First-principles data

O-vacancy defect with SH added, near the a-SiO₂/a-InGaZnO₄ heterointerface, 0.8 Å into the amorphous InGaZnO4 from interface 1 by TASK (remark: one site in one model; the glass itself may hold the carrier; the passivant doesn't stay bonded at the defect; includes a wider rearrangement of the stack; an unsure charge correction; the same calculation in HSE06 missed its lab check) -> thermodynamic charge-state transition energy (+6/+5) measured from the valence band top of amorphous InGaZnO₄ 0.62 eV, thermodynamic charge-state transition energy (+5/+1) measured from the valence band top of amorphous InGaZnO₄ 0.95 eV
O-vacancy defect with NH added, near the a-Al₂O₃/a-InGaZnO₄ heterointerface, 1.5 Å into the amorphous InGaZnO4 from interface 1 by HSE06 (remark: one site in one model; a metastable level; the glass itself may hold the carrier; the passivant doesn't stay bonded at the defect; includes a wider rearrangement of the stack; an unsure charge correction; this method missed its lab check) -> thermodynamic charge-state transition energy (+5/+4) measured from the valence band top of amorphous InGaZnO₄ 2.42 eV, thermodynamic charge-state transition energy (+4/+3) measured from the valence band top of amorphous InGaZnO₄ 1.86 eV